Computed values

We ran ωB97M-V//PBE0-D3(BJ) on the gas-phase reaction BMe2(OtBu) → BMe2 + OtBu (remark: not checked against measurements) and found that its BDE_298 is 565.8 kJ/mol, its reaction free energy at 298 K and 1 bar is 509 kJ/mol, its reaction free energy at 500 K and 1 bar is 468 kJ/mol and its reaction free energy at 700 K and 1 bar is 429 kJ/mol.